Task: estimate the r2SCAN+rVV10 result for CsAmCl6 (R-3m).
Answer: distance between the nearest americium and chlorine atoms 2.52 angstrom and distance between the nearest cesium and chlorine atoms 3.63 angstrom

Q: What does r2SCAN meta-GGA give for IrRh$_4$Y$_5$ (#123)?
A: The distance between the nearest yttrium and iridium atoms is 2.95 angstrom and the distance between the nearest yttrium and rhodium atoms is 2.95 angstrom.

Q: What does r2SCAN meta-GGA give for Zr$_4$Hf$_2$Sc (#166)?
A: The distance between the nearest hafnium and zirconium atoms is 3.13 angstrom and the shortest Sc–Sc bond length is 3.23 angstrom.

Task: estimate the r2SCAN+rVV10 result for GaBa$_2$Se$_4$ (#14).
Answer: distance between the nearest gallium and selenium atoms 2.35 angstrom, shortest Se–Se bond length 2.39 angstrom and distance between the nearest barium and selenium atoms 3.23 angstrom

Q: What does r2SCAN meta-GGA give for MgFr$_2$H$_4$ (#139)?
A: The distance between the nearest magnesium and hydrogen atoms is 1.92 angstrom and the distance between the nearest francium and hydrogen atoms is 3.09 angstrom.

Task: estimate the r2SCAN meta-GGA result for Al$_2$PtSr (#63).
Answer: distance between the nearest platinum and aluminum atoms 2.55 angstrom and distance between the nearest strontium and platinum atoms 3.10 angstrom

Q: What does r2SCAN meta-GGA give for Zn$_8$Sr$_3$ (#71)?
A: The shortest Zn–Zn bond length is 2.54 angstrom and the distance between the nearest strontium and zinc atoms is 3.35 angstrom.

Task: estimate the r2SCAN+rVV10 result for Au3VSe4 (P-43m).
Answer: distance between the nearest vanadium and selenium atoms 2.43 angstrom and distance between the nearest gold and selenium atoms 2.53 angstrom

Task: estimate the r2SCAN meta-GGA result for SnZr$_4$C$_2$Se (#187).
Answer: distance between the nearest zirconium and carbon atoms 2.33 angstrom, distance between the nearest zirconium and selenium atoms 2.78 angstrom and distance between the nearest zirconium and tin atoms 3.12 angstrom

Task: estimate the r2SCAN meta-GGA result for Fe$_2$CaSr$_4$O$_6$S$_2$ (#115).
Answer: distance between the nearest iron and oxygen atoms 1.90 angstrom, distance between the nearest strontium and oxygen atoms 2.46 angstrom and distance between the nearest calcium and sulfur atoms 2.71 angstrom

Task: estimate the r2SCAN meta-GGA result for Sr$_2$Na$_4$SiP$_4$ (#9).
Answer: distance between the nearest silicon and phosphorus atoms 2.27 angstrom, distance between the nearest sodium and phosphorus atoms 2.88 angstrom and distance between the nearest strontium and phosphorus atoms 3.03 angstrom

Q: What does r2SCAN+rVV10 give for Ce$_2$PI$_2$ (#164)?
A: The distance between the nearest cerium and phosphorus atoms is 2.93 angstrom and the distance between the nearest cerium and iodine atoms is 3.24 angstrom.

Q: What does r2SCAN meta-GGA give for AlIrLa (#62)?
A: The distance between the nearest iridium and aluminum atoms is 2.59 angstrom and the distance between the nearest lanthanum and iridium atoms is 2.98 angstrom.

Q: What does r2SCAN meta-GGA give for InRuNbMg (#216)?
A: The distance between the nearest magnesium and indium atoms is 2.80 angstrom, the distance between the nearest magnesium and niobium atoms is 2.80 angstrom and the distance between the nearest niobium and ruthenium atoms is 2.80 angstrom.

Task: estimate the r2SCAN+rVV10 result for C9H7FO2S (P-1).
Answer: distance between the nearest carbon and hydrogen atoms 1.07 angstrom, shortest C–C bond length 1.20 angstrom, distance between the nearest carbon and fluorine atoms 1.34 angstrom and distance between the nearest oxygen and sulfur atoms 1.45 angstrom

Q: What does r2SCAN meta-GGA give for Fe$_2$LaGeP (#107)?
A: The distance between the nearest iron and phosphorus atoms is 2.30 angstrom, the distance between the nearest iron and germanium atoms is 2.41 angstrom and the distance between the nearest lanthanum and phosphorus atoms is 3.19 angstrom.

Task: estimate the r2SCAN+rVV10 result for TaCa$_2$Tl$_3$S$_6$ (#12).
Answer: distance between the nearest tantalum and sulfur atoms 2.46 angstrom, distance between the nearest calcium and sulfur atoms 2.79 angstrom and distance between the nearest thallium and sulfur atoms 3.08 angstrom

Q: What does r2SCAN meta-GGA give for Na$_2$SHI (#11)?
A: The distance between the nearest hydrogen and sulfur atoms is 1.35 angstrom, the distance between the nearest sodium and sulfur atoms is 2.88 angstrom and the distance between the nearest sodium and iodine atoms is 3.23 angstrom.

Q: What does r2SCAN meta-GGA give for CaRuP$_2$O$_8$ (#12)?
A: The distance between the nearest phosphorus and oxygen atoms is 1.50 angstrom, the distance between the nearest ruthenium and oxygen atoms is 1.93 angstrom and the distance between the nearest calcium and oxygen atoms is 2.34 angstrom.

Task: estimate the r2SCAN+rVV10 result for C17H12ClNO5 (P-1).
Answer: distance between the nearest carbon and hydrogen atoms 1.08 angstrom, distance between the nearest carbon and oxygen atoms 1.21 angstrom, shortest C–C bond length 1.37 angstrom, distance between the nearest carbon and nitrogen atoms 1.38 angstrom and distance between the nearest carbon and chlorine atoms 1.74 angstrom

Q: What does r2SCAN meta-GGA give for SnMgTm (#139)?
A: The distance between the nearest magnesium and tin atoms is 3.06 angstrom and the distance between the nearest thulium and tin atoms is 3.08 angstrom.

Task: estimate the r2SCAN+U result for MgNi2O4 (P-1).
Answer: shortest O–O bond length 1.43 angstrom, distance between the nearest nickel and oxygen atoms 1.87 angstrom and distance between the nearest magnesium and oxygen atoms 2.04 angstrom

Task: estimate the r2SCAN+rVV10 result for Ba4SbAsI2 (P2/m).
Answer: distance between the nearest barium and arsenic atoms 3.28 angstrom, distance between the nearest barium and antimony atoms 3.38 angstrom and distance between the nearest barium and iodine atoms 3.66 angstrom

Task: estimate the r2SCAN meta-GGA result for chi-phase Re$_{24}$Sc$_5$.
Answer: shortest Re–Re bond length 2.53 angstrom and distance between the nearest scandium and rhenium atoms 2.77 angstrom

Task: estimate the r2SCAN meta-GGA result for In$_5$Co$_6$Mn (#65).
Answer: distance between the nearest cobalt and indium atoms 2.61 angstrom and distance between the nearest manganese and cobalt atoms 2.65 angstrom

Task: estimate the r2SCAN meta-GGA result for ZnInGa2 (P21/m).
Answer: distance between the nearest zinc and gallium atoms 2.68 angstrom and distance between the nearest zinc and indium atoms 2.71 angstrom

Task: estimate the r2SCAN meta-GGA result for Pd$_2$IrY$_5$ (#55).
Answer: distance between the nearest yttrium and iridium atoms 2.72 angstrom and distance between the nearest yttrium and palladium atoms 2.98 angstrom

Q: What does r2SCAN+rVV10 give for La4SI5 (C2/m)?
A: The distance between the nearest lanthanum and sulfur atoms is 2.78 angstrom and the distance between the nearest lanthanum and iodine atoms is 3.22 angstrom.

Q: What does r2SCAN meta-GGA give for InHf$_4$Ge$_7$ (#119)?
A: The shortest Ge–Ge bond length is 2.64 angstrom, the distance between the nearest indium and germanium atoms is 2.70 angstrom and the distance between the nearest hafnium and germanium atoms is 2.75 angstrom.

Task: estimate the r2SCAN meta-GGA result for ZnNiSm (#189).
Answer: distance between the nearest nickel and zinc atoms 2.52 angstrom and distance between the nearest samarium and nickel atoms 2.85 angstrom

Task: estimate the r2SCAN meta-GGA result for AlAuSr (#198).
Answer: distance between the nearest gold and aluminum atoms 2.48 angstrom and distance between the nearest strontium and gold atoms 3.28 angstrom

Task: estimate the r2SCAN+U result for UCs$_2$SeBr$_5$ (#107).
Answer: distance between the nearest uranium and selenium atoms 2.55 angstrom, distance between the nearest uranium and bromine atoms 2.76 angstrom and distance between the nearest cesium and bromine atoms 3.93 angstrom